Simulation summary

lead hafnium oxide (PbHfO₃) (space group Amm2), (100) in-plane biaxial strain of +2.4% | r²SCAN | longest distance from O to its first shell of neighbours: 2.255 Å | strain normal to the (100) plane: -1.546 %
niobium tungsten titanium oxide (NbWTi₂O₈) (space group P2/m), (010) in-plane biaxial strain of +1% | GGA-PBEsol | longest distance from O to its first shell of neighbours: 2.035 Å | strain normal to the (010) plane: -0.792 %
SnSiO₄ (space group P2₁), uniaxially strained by +1.5% along [001] | GGA-PBEsol | longest distance from O to its first shell of neighbours: 1.641 Å
CoSO₄ (space group Cmcm), 4.5 GPa | GGA-PBE | longest distance from O to its first shell of neighbours: 1.513 Å | change in volume: -5.956 %
Zr₆TiGeO₁₆ (space group C2), (001) in-plane biaxial strain of -3.6% | r²SCAN | longest distance from O to its first shell of neighbours: 2.250 Å | strain normal to the (001) plane: 5.314 %
GeO₂ (space group C222₁), (001) in-plane biaxial strain of -2% | GGA-PBEsol | longest distance from O to its first shell of neighbours: 1.756 Å | strain normal to the (001) plane: 0.893 %
strontium hafnium oxide (SrHfO₃) (space group Cmcm) | GGA-PBE | longest distance from O to its first shell of neighbours: 2.091 Å
calcium zinc oxide (CaZn₃O₄) (space group Amm2), (010) in-plane biaxial strain of -1% | r²SCAN | longest distance from O to its first shell of neighbours: 2.250 Å | strain normal to the (010) plane: 1.137 %
Si₂N₂O (space group Cmc2₁), (001) in-plane biaxial strain of -1.5% | GGA-PBEsol | longest distance from O to its first shell of neighbours: 1.627 Å | strain normal to the (001) plane: 0.298 %
Al2SiO5 (space group Pnnm), -0.75% biaxial strain in the (001) plane | GGA-PBE | longest distance from O to its first shell of neighbours: 1.844 Å | strain normal to the (001) plane: 0.427 %
tantalum oxide (Ta₂O₅) (space group Pmm2), (001) in-plane biaxial strain of -2% | r²SCAN | longest distance from O to its first shell of neighbours: 2.192 Å | strain normal to the (001) plane: 1.409 %
HfZrSi₂O₈ (space group Amm2), 3 GPa | PBE+D3(BJ) | longest distance from O to its first shell of neighbours: 2.554 Å | change in volume: -5.402 %
SiO₂ (space group P2₁2₁2₁), (100) in-plane biaxial strain of -1.5% | GGA-PBE | longest distance from O to its first shell of neighbours: 1.626 Å | strain normal to the (100) plane: -0.378 %
lead titanium zirconium oxide (Pb₃TiZr₂O₉) (space group Cmmm), 6 GPa | r²SCAN | longest distance from O to its first shell of neighbours: 2.149 Å | change in volume: -3.360 %
barium strontium zirconium oxide (BaSrZr₂O₆) (space group Amm2), (100) in-plane biaxial strain of +3% | GGA-PBEsol | longest distance from O to its first shell of neighbours: 2.229 Å | strain normal to the (100) plane: -1.700 %
zirconium hafnium oxide (ZrHf₃O₈) (space group C222), (010) in-plane biaxial strain of +1% | GGA-PBEsol | longest distance from O to its first shell of neighbours: 2.133 Å | strain normal to the (010) plane: -1.237 %